ZrMo2O7 (space group No. 65) was studied in r2SCAN+rVV10, where its ρ equals 5.10 g/cm^3, its decomposition energy (negative if stable) equals 222 meV per atom, its cohesive energy equals 6.20 eV/atom and its density of states at the Fermi level equals 0.24 per eV per atom. Within r²SCAN, La2Ge3N4 (space group P-421m) is found to have a ρ of 6.11 g/cm^3 and a cohesive energy of 5.07 eV/atom.